## hexagonal WSSe (P6̄m2)
GFN1-xTB (tight binding) results
average volume per atom: 18 Å³ per atom